At the r2SCAN-D4//ωB97X-D3(BJ) level, gaseous TaClBr2 (name: dibromochlorotantalum) (remark: the singlet is spin-contaminated, so the true gap may differ much; a ground state's spin is unsure) shows an electronic energy of the singlet relative to the triplet of 0.02 eV. At the transition-state theory on r2SCAN+rVV10 level, the reaction [C2F3O2]* + HfCl4 → Cl* + [C2F3O2]HfCl3* at a full inhibitor layer of CF3COOH (bound by CF3COOH → C2O2F3* + ½ H2; 6.3 per nm²) on bare Ru(0001) slab (supercell area 1.57 nm², p_gas = 10 Pa) (remark: not checked against measurements; a higher saddle may lie on the way; from a constrained structure, not a true saddle; with estimated vibrations) shows a log10 of the net rate per site in s⁻¹, ignoring competing reactions (150 °C) of -17.1, a log10 of the net rate per site in s⁻¹, ignoring competing reactions (250 °C) of -13.9 and a log10 of the net rate per site in s⁻¹, ignoring competing reactions (350 °C) of -11.8.